Simulation summary

transition-state theory on rev-vdW-DF2//r2SCAN+rVV10 run on hydroxylated α-Al2O3(0001) (5.1 nm⁻² terminal OH, 5.1 nm⁻² bridging OH), etch step *Al + *OH + HCl(g) → *Al-Cl + H2O(g) (HCl turning OH into H2O), in-plane cell area of 1.37 nm² (remark: not checked against measurements; a barrierless path may exist; a higher saddle may lie on the way; the products lie above the transition state; the saddle covers only a later part of the step) finished: decadic logarithm of the rate coefficient in s⁻¹ for passage over the barrier from the path's initial configuration at 25 °C = 10.9, decadic logarithm of the rate coefficient in s⁻¹ for passage over the barrier from the path's initial configuration at 250 °C = 11.6, decadic logarithm of the rate coefficient in s⁻¹ for passage over the barrier from the path's initial configuration at 600 °C = 11.9
DD-RSH-CAM run on orthorhombic silicon carbodiimide nitride (Si2CN4) (Aea2), Co_i defect (remark: a lower state may be missing; this method missed its lab check) finished: maximum stable charge state = 2 e, lowest stable charge state = -2 e
r2SCAN+rVV10 run on adsorbed Zr monomer on the clean (001) surface of beta-Mo2N (remark: this method missed its lab check on barriers; the slab's magnetism may be an artefact) finished: E_d (hopping, easiest direction) = 0.786 eV
r²SCAN run on a-In–Ga–Zn–O with cation ratio In:Ga:Zn = 5:1:3, Ga atom (bonded to 4 O; 3.53 Å from the defect) at interstitial H (charge +1; as a hydroxyl; nearest metals Zn at 2.6 Å, In at 2.6 Å, In at 2.7 Å, In at 2.7 Å and In at 2.8 Å) (remark: not checked against measurements; a learned potential made the glass; without the cell's charged background, about 0.2 eV higher per unit of positive charge; with the core hole its sign may differ) finished: Ga 1s XPS binding energy shift (initial-state approximation) referenced to the mean of all Ga sites in the defect-free film = -0.33 eV, initial-state Ga 1s core-level binding energy shift relative to the same atom in the defect-free structure = 0.10 eV
r²SCAN run on a-In–Ga–Zn–O with cation ratio In:Ga:Zn = 3:2:1, O atom (bonded to 2 In, 1 Ga and 1 Zn; 2.58 Å from the defect) at an O vacancy holding one H (charge +1; as H on metal; the missing O was bonded to 1 In, 2 Ga and 1 Zn; nearest metals Ga at 1.9 Å, In at 2.4 Å, Zn at 2.5 Å, Ga at 2.6 Å and Ga at 3.5 Å) (remark: not checked against measurements; a learned potential made the glass; without the cell's charged background, about 0.2 eV higher per unit of positive charge; with the core hole its sign may differ) finished: O 1s XPS binding energy shift (initial-state approximation) referenced to the mean of all O sites in the defect-free film = 0.56 eV, initial-state O 1s core-level binding energy shift relative to the same atom in the defect-free structure = 0.40 eV
LDA run on perovskite BaTiO3 with 1 Ti replaced by Y and 1 O by F in a supercell of 8 formula units, minimum-energy configuration among those sampled, fully optimized, P1 symmetry, a ≤ b ≤ c in pseudocubic notation (remark: not checked against measurements) finished: largest deviation of α, β or γ from 90° = 0.1 °
RPBE run on cubic ruthenium (Ru) (Fm-3m), under uniaxial tension along [110], all other stress components relaxed finished: σ_true at 1% tensile strain = 4.38 GPa, σ_true at 2.5% tensile strain = 10.2 GPa
r2SCAN on HSE06 geometries run on rock-salt magnesium oxide, Rh_Mg defect, charge 0, spin 1/2, about D4h symmetry, nucleus: O with 5 Mg at 1.98 to 2.09 Å and 1 Rh at 2.28 Å, 2.28 Å from the atom with the most spin, mean of 2 alike finished: ¹⁷O quadrupole coupling constant = -1.09 MHz, ∫(ρ↑ − ρ↓) dV over the atom's Voronoi cell = 0.096 electrons
r2SCAN+rVV10//rev-vdW-DF2 run on reaction Ir(EtCp)(chd)* → Ir(EtCp)* + chd* on Ir(211) precovered with 5.5 H per nm², 1.82 nm² cell, chd: 1,3-cyclohexadiene (remark: the same calculation in rev-vdW-DF2 missed its lab check on clean surfaces' barriers; DFT didn't follow the whole path; the saddle is mainly another motion than the bond's breaking) finished: transition-state level on the energy profile, with the gas-phase reactant as zero = -2.70 eV
r²SCAN run on self-trapped holes (a peroxide at charge +2) in amorphous Ga-Zn oxide (Ga:Zn = 1:1), average over sites at the VBM (remark: a learned potential made the glass; not checked against measurements, and a related check on crystals missed) finished: (0/2+) CTL below the CBM = 1.95 eV, (0/2+) CTL above the VBM = -0.24 eV
HSE06 run on monoclinic hafnium oxide, Ta_Hf–Lu_Hf, charge -1, spin 1/2, about C1 symmetry, nucleus: Hf with 7 O at 2.06 to 2.25 Å, 3.43 Å from the atom with the most spin finished: ∫(ρ↑ − ρ↓) dV over the atom's Voronoi cell = 0.008 electrons, d contribution to the site's PAW-sphere spin magnetisation = 0.007 electrons
r²SCAN run on wurtzite GaN (P63mc), Mg on Ga's site next to interstitial Be, charge +1, Cs symmetry, atom: the defect's Be, with 3 N, 4 Ga and 1 Mg as neighbours finished: largest eigenvalue of the on-site force-constant matrix (all other atoms held fixed) = 19.1 eV/Å², on-site force constant along the intermediate principal axis (all other atoms fixed) = 16.5 eV/Å², smallest eigenvalue of the on-site force-constant matrix with all other atoms held fixed = 8.33 eV/Å²
HSE06 run on alpha-quartz GeO2 (P3121), F on O's site next to Y on Ge's site, charge -1, spin 1/2, about C1 symmetry, nucleus: Ge with 3 O at 1.77 to 1.79 Å, with the most spin (remark: this charge is never the stable one; the isotropic part lacks core polarization) finished: ⁷³Ge Fermi contact hyperfine interaction = -642 MHz, ⁷³Ge anisotropic hf coupling A_aniso (A∥ = A_iso + 2A_aniso) = -17.7 MHz
B3LYP-D4/C-PCM run on the second intermediate in the aqueous oxidation of the Si-Ge bond of SiH(GeH3)(OH)-GeH3 (a cluster model of SiGe) by H2SO5, 3 further explicit waters, etchant at 1 mol/L, its parts already together, multistep oxidation; at this point: adduct finished: internuclear distance of the scissile Si–Ge bond to the leaving group = 2.395 angstrom
RPBE ΔSCF on r2SCAN+rVV10 geometries run on bare Co(0001), Ga atom (bonded to 3 C, and to 3 Co of the surface) of intact adsorbed GaEt3, coverage 1.19 per nm² (remark: its lab check passed, but had no case like this; its calibration, in a metal, may not carry over; at best metastable, as a reacted form is lower) finished: BE(Ga 2p3/2) relative to the Fermi edge with single-line experimental calibration = 1115.65 eV
r2SCAN+rVV10 run on hafnium adatom on molybdenum (211) (remark: the slab's magnetism may be an artefact) finished: nearest-neighbour distance to Mo at the preferred adsorption site = 2.67 angstrom, height h at the preferred adsorption site, above the top atom of the clean surface = 1.32 angstrom, Bader charge at the most stable site = 0.74 e, adatom local spin magnetic moment, magnitude, by Hirshfeld analysis at the energetically most favourable site = 0.00 Bohr magnetons